Simulation summary

Formula, System, Theory, Remark, Solute contribution to the specific grain boundary resistance [fΩ m²], RA [fΩ m²], Average reflection probability R [%], Landauer conductance per unit area [×10¹⁵ S/m²]
Cu at the Σ5 (001) twist grain boundary in fcc Ir, "substituting for Ir, 1.35 solute atoms per nm²", PBEsol + SOC + Landauer transport, the same calculation in r2SCAN missed its lab check on pure metals' clean boundaries; may not be converged, 0.054, 0.666, 56.1, 0.8433
S segregated to the Σ3 (112)[1-10] coherent twin STGB in body-centred cubic W, "W-site substitution, solute areal density 2.71 nm⁻²", r2SCAN + Landauer transport, this method missed its lab check on pure metals' clean boundaries; may not be converged, 0.33, 1.33, 52.6, 0.3968